Computed values

When RuF* → Ru* + F* on B-precovered Ru(0001) (23.6 B/nm²) (cell cross-section 1.02 nm^2) is calculated with r2SCAN+rVV10//rev-vdW-DF2 (remark: the same calculation in rev-vdW-DF2 missed its lab check on clean surfaces' barriers; the layer has a lower arrangement that the search missed; the search may have missed a lower arrangement of the layer; only an estimate, as no saddle converged), the reaction barrier measured from the adsorbed reactant is 0.05 eV and the change in transition-state energy from the clean surface, with both energies relative to the gas is -2.26 eV.
We ran optB88-vdW//rev-vdW-DF2 on the reaction SiHF* → SiF* + H* on Mo(111) (remark: the same calculation in rev-vdW-DF2 missed its lab check) and found that its reaction barrier measured from the adsorbed reactant is 0.16 eV.